Task: estimate the DD-PBE0 on HSE06 geometries result for the vacancy-Hf pair (V_O–Hf_La) in hexagonal lanthanum(III) oxide (P-3m1, trigonal) (charge 0, spin 1/2, on the O site with 4 La at a mean 2.39 Å, about Cs symmetry, nucleus: La with 7 O at 2.37 to 2.78 Å, 3.86 Å from the atom with the most spin) (remark: hardly checked against measurements for such a metal; this charge is never the stable one; the orbital term is left out, and may be large; the isotropic part lacks core polarization).
Answer: ¹³⁹La isotropic hyperfine coupling constant -9.64 MHz and ¹³⁹La dipolar hyperfine term A_dip (A∥ = A_iso + 2A_dip) 2.34 MHz

Q: What does r2SCAN on HSE06 geometries give for the La-In pair (La_Hf–In_Hf) in baddeleyite-type hafnium dioxide (charge -1, spin 1/2, about C1 symmetry, nucleus: La with 7 O at 2.24 to 2.48 Å, part of the defect, 4.42 Å from the atom with the most spin) (remark: this charge is never the stable one; the isotropic part lacks core polarization)?
A: The ¹³⁹La isotropic hyperfine coupling constant is 158 MHz and the ¹³⁹La dipolar hyperfine term A_dip (A∥ = A_iso + 2A_dip) is 39.6 MHz.

Task: estimate the PBEsol on HSE06 geometries result for C on Al's site next to La on Al's site in α-Al2O3 (R-3c) (charge -2, spin 1/2, about C1 symmetry, nucleus: La with 10 O at 2.13 to 3.09 Å and 1 C at 2.78 Å, part of the defect, 2.78 Å from the atom with the most spin) (remark: the isotropic part lacks core polarization).
Answer: ¹³⁹La isotropic hyperfine coupling constant -6.10 MHz and ¹³⁹La dipolar hyperfine term A_dip (A∥ = A_iso + 2A_dip) 2.31 MHz

Q: What does DD-PBE0 on HSE06 geometries give for C on O's site next to La on Zr's site in monoclinic ZrO2 (P21/c) (charge 0, spin 1/2, on the O site with 4 Zr at a mean 2.21 Å, about C1 symmetry, nucleus: La with 6 O at 2.25 to 2.46 Å and 1 C at 2.57 Å, part of the defect, 2.57 Å from the atom with the most spin) (remark: the isotropic part lacks core polarization)?
A: The ¹³⁹La isotropic hyperfine coupling constant is 4.40 MHz and the ¹³⁹La dipolar hyperfine term A_dip (A∥ = A_iso + 2A_dip) is 16.9 MHz.

Q: What does PBEsol on HSE06 geometries give for the La-La pair (La_Zr–La_Zr) in hafnium zirconate (Pc, monoclinic) (polar orthorhombic phase, Hf and Zr in alternate (001) planes, charge -1, spin 1/2, about C1 symmetry, nucleus: La with 8 O at 2.23 to 2.97 Å, part of the defect, 5.79 Å from the atom with the most spin) (remark: this charge is never the stable one; the isotropic part lacks core polarization)?
A: The ¹³⁹La isotropic hyperfine coupling constant is -0.86 MHz and the ¹³⁹La dipolar hyperfine term A_dip (A∥ = A_iso + 2A_dip) is 0.51 MHz.